Calculated properties

At the r²SCAN with HSE06 band edges level, a Ti2AlC/CdSe(0001) Schottky junction (remark: this method failed a lab check: a barrier's change between two contacts on one III–V crystal; this method failed a lab check: a barrier's change between two nitrides or other such compounds on Si or Ge) shows an electron injection barrier of -0.63 eV and a hole injection barrier of 2.04 eV.
At the r²SCAN+rVV10 with HSE06 band edges level, Fd-3m TiW(110) [bcc (110)] on Imma Ca3GeO(001) (remark: this method failed a lab check: a barrier's change between two metals on one substrate) shows an electron injection barrier of 0.92 eV and a hole injection barrier of -0.31 eV.
According to r²SCAN with HSE06 band edges, a TaAl3/diamond(110) Schottky junction (remark: this method failed its lab check) has an electron injection barrier of 4.41 eV and a hole injection barrier of 0.89 eV.
At the r²SCAN+rVV10 with HSE06 band edges level, the Os(0001)/scheelite-type PbWO4(101) interface shows an electron injection barrier of 1.96 eV.
At the r²SCAN with HSE06 band edges level, a NiP/GaAs(100) Schottky junction (remark: this method failed its lab check) shows an electron injection barrier of 0.74 eV and a hole injection barrier of 0.48 eV.
According to HSE06, sulfur replacing silicon at the interface between MoSi2(110) and Si(001) (1.12×10¹⁴ atoms/cm²) (remark: a lone dopant may differ; an idealized interface; the same calculation in r2SCAN failed its lab check) has a ΦBn of 0.40 eV and a valence-band Schottky barrier of 0.75 eV.
According to r²SCAN with HSE06 band edges, TaC on GaSb(110) (remark: this method failed a lab check: a barrier's change between two contacts on one III–V crystal; this method failed a lab check: a barrier's change between two nitrides or other such compounds on Si or Ge) has an electron injection barrier of 0.25 eV and a hole injection barrier of 0.29 eV.
At the r²SCAN+rVV10 with HSE06 band edges level, a tetragonal Cr5B3(101)/monoclinic HfSe3(001) stack (remark: this method failed a lab check: a barrier's change between two metals on one substrate) shows an electron injection barrier of -0.08 eV and a hole injection barrier of 0.91 eV.
At the r²SCAN+rVV10 with HSE06 band edges level, NiAl(110) on Y2Si2O7(111) (thortveitite structure) shows an electron injection barrier of 2.12 eV.
According to r²SCAN+rVV10 with HSE06 band edges, a 3C-Ag(110)/mullite-type Bi2Al4O9(100) stack (remark: this method failed a lab check: a barrier's change between two metals on one substrate) has an electron injection barrier of 1.25 eV and a hole injection barrier of 2.61 eV.
According to r²SCAN+rVV10 with HSE06 band edges, an orthorhombic Hf3AlN(001)/hexagonal ZnS(10-10) [4H polytype] stack (remark: this method failed a lab check: a barrier's change between two metals on one substrate) has an electron injection barrier of 0.67 eV and a hole injection barrier of 2.77 eV.
At the r²SCAN+rVV10 with HSE06 band edges level, an orthorhombic Pd3S(110)/cubic GaN(110) stack (remark: this method failed a lab check: a barrier's change between two metals on one substrate) shows an electron injection barrier of 1.30 eV and a hole injection barrier of 1.70 eV.
At the r²SCAN with hybrid band edges level, amorphous Al0.8Zn0.2O1.4 on top of GaN (remark: a learned potential made the glass; this method failed a lab check: barrier for electrons) shows a conduction-edge offset (Al0.8Zn0.2O1.4 relative to GaN) of 1.956 eV.
At the r²SCAN+rVV10 with HSE06 band edges level, a cubic Ba3SnO(100)/orthorhombic Sb2Se3(100) stack (remark: this method failed a lab check: a barrier's change between two metals on one substrate) shows an electron injection barrier of 0.07 eV and a hole injection barrier of 1.27 eV.
At the r²SCAN with HSE06 band edges level, a Nb3Au2/SiGe(110) Schottky junction (remark: this method failed its lab check) shows an electron injection barrier of 0.63 eV and a hole injection barrier of 0.41 eV.
At the r²SCAN+rVV10 with HSE06 band edges level, a tetragonal Ti3Ge(110)/monoclinic La2SiO5(100) stack (remark: this method failed a lab check: a barrier's change between two metals on one substrate) shows an electron injection barrier of 1.66 eV and a hole injection barrier of 4.58 eV.
At the r²SCAN with HSE06 band edges level, a Sb/β-Ga2O3(100) Schottky junction (remark: this method failed its lab check) shows an electron injection barrier of 0.67 eV and a hole injection barrier of 3.51 eV.
According to r²SCAN with HSE06 band edges, a TiGe2/3C-SiC(100) Schottky junction (remark: this method failed its lab check) has an electron injection barrier of 0.40 eV and a hole injection barrier of 1.82 eV.
According to r²SCAN with hybrid band edges, amorphous Hf0.7Lu0.3O1.85 on monolayer MoSe2 (remark: a learned potential made the glass; this method failed its lab check) has a conduction-edge offset (Hf0.7Lu0.3O1.85 relative to MoSe2) of 2.20 eV and a valence-edge offset (barrier for holes) of 2.101 eV.
At the r²SCAN+rVV10 with HSE06 band edges level, the Ir(001)/SnO2-terminated cubic perovskite-type BaSnO3(001) interface shows an electron injection barrier of 0.74 eV.
According to r²SCAN+rVV10 with HSE06 band edges, an orthorhombic Pd7Se4(110)/rhombohedral KNdTe2(10-14) stack (remark: this method failed a lab check: a barrier's change between two metals on one substrate; 4f levels left out) has an electron injection barrier of 0.88 eV and a hole injection barrier of 0.71 eV.
According to r²SCAN with hybrid band edges, amorphous Si0.6Er0.4O1.8 on top of single-layer MoS2 (remark: a learned potential made the glass; this method failed its lab check; 4f levels left out) has a conduction-edge offset (Si0.6Er0.4O1.8 relative to MoS2) of 2.785 eV and a valence-edge offset (barrier for holes) of 2.605 eV.
At the r²SCAN+rVV10 with HSE06 band edges level, Ta(110) on CaF2(111) (fluorite structure) shows an electron injection barrier of 3.18 eV.
According to r²SCAN with hybrid band edges, amorphous Ge0.7Hf0.3O1.71N0.19 on top of InP (remark: a learned potential made the glass; this method failed its lab check) has a conduction-edge offset (Ge0.7Hf0.3O1.71N0.19 relative to InP) of 1.763 eV and a valence-edge offset (barrier for holes) of 2.338 eV.